First-principles data

When Hf2CSi (R-3m, #166) (+1.12% shear strain between [11-20] and [0001]) is calculated with GGA-PBE, the nearest-neighbor distance averaged over all atoms is 2.408 Å, the shortest C nearest-neighbour distance is 2.283 Å and the first-shell C bond distance (max.) is 2.286 Å.
When Cr3Fe3Ge2 (Amm2, #38) (+3% shear strain between [100] and [010]) is calculated with GGA-PBEsol, the nearest-neighbor distance averaged over all atoms is 2.470 Å, the shortest Cr nearest-neighbour distance is 2.445 Å and the first-shell Cr bond distance (max.) is 2.667 Å.
When VSSe (P3m1) (+2% biaxial strain in the (0001) plane, other dimensions held) is calculated with PBE+D3(BJ), the nearest-neighbor distance averaged over all atoms is 2.415 Å, the shortest S nearest-neighbour distance is 2.349 Å and the first-shell S bond distance (max.) is 2.381 Å.
When ordered Hf0.5Ti0.5O2 (P-421m, #113) (+4.5% shear strain between [100] and [001]) is calculated with GGA-PBE, the nearest-neighbor distance averaged over all atoms is 1.976 Å, the shortest Ti nearest-neighbour distance is 1.913 Å and the first-shell Ti bond distance (max.) is 2.108 Å.
We ran GGA-PBE on a two-dimensional crystal of CdSe (cadmium(II) selenide) and found that its nearest-neighbor distance averaged over all atoms is 2.571 Å, its thickness between the outermost atoms is 0.298 Å, its cell parameter a is 4.424 Å and its mean distance d_avg of the 3 nearest atoms from the Cd site is 2.571 Å.
When a two-dimensional crystal of HfTaSe4 (+3% biaxial strain in its plane) is calculated with GGA-PBE, the nearest-neighbor distance averaged over all atoms is 2.649 Å, the thickness between the outermost atoms is 3.167 Å, the shortest Hf nearest-neighbour distance is 2.696 Å and the first-shell Hf bond distance (max.) is 2.705 Å.
We ran GGA-PBE on a sheet of Sn2SSe (+2.4% uniaxial strain along a shortest lattice vector) and found that its nearest-neighbor distance averaged over all atoms is 2.642 Å, its thickness between the outermost atoms is 2.736 Å, its shortest S nearest-neighbour distance is 2.583 Å, its first-shell S bond distance (max.) is 2.583 Å and its lateral strain ε_lat (in-plane) is -1.208 %.
When V4Co7Ge6 (Im-3m, #229) (on the lattice of Ti4Co7Ge6) is calculated with LDA, the nearest-neighbor distance averaged over all atoms is 2.409 Å and the mean distance d_avg of the 12 nearest atoms from the V site is 2.667 Å.